When neutral Cu$_{\mathrm{Ag}}$ in trigonal AgCuAl$_{3}$ [P3m1] (30-atom cell) is calculated with r2SCAN, the density of states within about 0.4 eV of the Fermi level is 0.262 states/eV per atom.